Hf2VSSe5 (P3m1) | PBEsol+SOC | magnetic moment 0.12 μB per atom